| formula | case | functional | remark | log₁₀ of the second-order rate constant (cm³ molecule⁻¹ s⁻¹) in the infinite-pressure limit at 100 °C | log₁₀ of the second-order rate constant (cm³ molecule⁻¹ s⁻¹) in the infinite-pressure limit at 200 °C | log₁₀ of the second-order rate constant (cm³ molecule⁻¹ s⁻¹) in the infinite-pressure limit at 300 °C | log₁₀ of the second-order rate constant (cm³ molecule⁻¹ s⁻¹) in the infinite-pressure limit at 400 °C |
|---|---|---|---|---|---|---|---|
| gas-phase ligand exchange Ir(acac)(CO)2 + SiH(CH3)3 → IrH(CO)2 + Si(CH3)3(OC(CH3)(CHC(CH3)(O))) | acac: acetylacetonate | transition-state theory with Eckart tunneling on ωB97M-V//ωB97X-D3(BJ) | not checked against measurements | -29.1 | -26.2 | -24.3 | -23.0 |